1. cubic PtCu3 (space group Pm-3m, No. 221), (110) in-plane biaxial strain of +1%: HSE06 computed E_gap 0.00 eV [measured: unstrained PtCu3 (ordered L1_2, Pm-3m): band gap = 0 eV (metallic, no gap)]
2. tetragonal ScTiCu4 (space group P4/mmm, No. 123): PBEsol+SOC computed E_gap 0.00 eV